{"formula": "CdHgSn2Se2", "sg": "No. 51", "case": "2/2 superlattice", "xc": "DFT (r2SCAN)", "remark": "doubtful", "n at 589 nm": 3.771}